LAK on r2SCAN geometries predicts that an O atom (bonded to 2 In, 1 Ga and 1 Zn; to 1 In, 1 Ga and 1 Zn without the defect; 2.84 Å from the defect) at interstitial H (charge -1; as H on metal; nearest metals In at 1.7 Å, Ga at 3.1 Å, Ga at 3.5 Å, Zn at 3.7 Å and Ga at 3.7 Å) in low-density a-InGaZnO4 model with ρ = 5.24 g·cm⁻³ (remark: such values missed their lab check; a learned potential made the glass; usually not the lowest form at this charge) has a ¹⁷O quadrupolar coupling constant C_Q of -2.68 MHz.

transition-state theory on rev-vdW-DF2//r2SCAN+rVV10 predicts that the reaction O-H* + TaCl5 → O-TaCl4* + HCl at a full inhibitor layer of (dimethylamino)trimethylsilane (bound by SiMe3(NMe2) + H* → SiC3H9* + C2H7N; 2.8 per nm²) on amorphous SiO2 with 4.1 OH/nm² (1.45 nm² cell, gas at 10 Pa) (remark: not checked against measurements; one patch of a glass that a learned potential made; the slab has a lower form; with estimated vibrations) has a log10 of the net rate per site in s⁻¹ at 250 °C, for this reaction in the absence of competing ones of -16.3, a log10 of the net rate per site in s⁻¹ at 400 °C, for this reaction in the absence of competing ones of -12.4 and a log10 of the net rate per site in s⁻¹ at 550 °C, for this reaction in the absence of competing ones of -9.8.

DD-r2SCAN predicts that Zr on Hf's site next to interstitial H in monoclinic HfO2 in P21/c (net spin 0 μB at charge +1 and 1 μB at charge 0) (remark: one charge is never the lowest (negative U); such values missed their lab check) has a vertical electron photoionization energy of the defect in charge state 0 of 1.98 eV.

RPA@PBEsol//r2SCAN+rVV10 gives acetylacetone (enol) adsorbed on Ru(0001), with a full layer of H in fcc hollows (coverage 0.99 per nm², intact) (remark: not checked against measurements) an adsorption energy (negative if bound) of -0.50 eV.

r2SCAN+rVV10//rev-vdW-DF2 gives breakdown of CHCHCHCHCHCH already adsorbed on molybdenum (110) into CHCHCHCH* and C2H2* (remark: not checked against measurements) a reaction energy at infinite separation of the adsorbed species of -1.14 eV.